Simulation summary

Ti2Ta2NbC5 (space group R3m) | DFT (r2SCAN) | density 9.41 g/cm³ | energy above competing phases 40 meV/atom | cohesive energy 7.79 eV/atom | states at Fermi level 0.29 per eV per atom
W$_{23}$Rh$_{48}$Ge (space group Pm) | DFT (r2SCAN) | magnetic moment 0.0 μB/atom
La$_{3}$PbO (space group Pm-3m), (100) face | r2SCAN+rVV10 | surface energy 1.0 J/m2
GaIrO4 (space group I41md) | DFT (r2SCAN) | volume 10 Å³/atom
ZrOsP (space group P-62m) | DFT (r2SCAN) | density 11.27 g/cm³ | energy above competing phases 27 meV/atom | cohesive energy 6.72 eV/atom | states at Fermi level 0.67 per eV per atom
stannite-type CuZn$_{2}$InSe$_{4}$ | hybrid DFT (HSE06) | calculated least direct gap 1.44 eV | calculated band gap with spin-orbit coupling 1.34 eV
Ag$_{18}$MnN$_{6}$Se$_{5}$O$_{18}$ (space group P1), (111) face | DFT (r2SCAN) | surface energy 0.5 J/m2
Sc$_{2}$ZrO$_{5}$ (space group Cmc2$_{1}$) | DFT (r2SCAN) | magnetic moment 0.0 μB/atom
Sc$_{5}$O$_{7}$ (space group C2/m), (311) face | r2SCAN+rVV10 | work function 1.5 eV
HgCd$_{3}$S$_{4}$ (space group I-42m) | r2SCAN+rVV10 | density 5.49 g/cm³ | energy above competing phases 15 meV/atom | cohesive energy 2.76 eV/atom
TiTa4S10 (space group R3m) | r2SCAN+rVV10 (remark: the magnetic order is undecided) | magnetic moment 0.2 μB/atom
Ca$_{2}$InN (space group Cmcm), (150) face | DFT (r2SCAN) | surface energy 0.7 J/m2
Zr$_{5}$Ge$_{4}$ (space group P4$_{1}$2$_{1}$2) | DFT (r2SCAN) | shear modulus 78 GPa | Young's modulus 196 GPa
Sc$_{3}$InN$_{2}$ (space group P6$_{3}$/mmc), sulfur at an interstitial site (S$_\text{i}$) | DFT (r2SCAN) | change of the cell's net moment with one S atom added 0.00 μB
WC-type vanadium nitride, magnesium at an interstitial site (Mg$_\text{i}$) | DFT (r2SCAN) | voltage for one added Mg atom -4.96 V | volume that one added Mg atom takes up 16.4 Å³ | change of the cell's net moment with one Mg atom added 0.00 μB
TiTa2Mo (space group Immm) | DFT (r2SCAN) | volume 17 Å³/atom
Ca$_{2}$NiGa (space group R3m) | DFT (r2SCAN) | volume 27 Å³/atom
Mg2Cd3TeS4 (space group I-4m2) | DD-r2SCANH with spin-orbit coupling | calculated band gap 2.3 eV
RbSbF5 (space group P1), (11-1) surface | r2SCAN+rVV10 | surface energy 0.3 J/m2
Ta$_{4}$Tc (space group I4/m) | DFT (r2SCAN) | volume 17 Å³/atom
Cd2GeS4 (space group I-42m) | DFT (r2SCAN) | density 3.98 g/cm³ | energy above competing phases -3 meV/atom | cohesive energy 3.19 eV/atom
rankinite (tricalcium disilicate) | hybrid DFT (HSE06) | calculated least direct gap 6.22 eV
Mg$_{7}$GeSb$_{8}$F$_{40}$ (space group P1), (1-11) face | DFT (r2SCAN) | surface energy 0.4 J/m2
Dy$_{2}$S$_{3}$ (dysprosium(III) sulfide) (space group Pnma) | r2SCAN+rVV10 | density 6.58 g/cm³ | energy above competing phases -40 meV/atom [experiment: density 6.5 g/cm³ (type A)]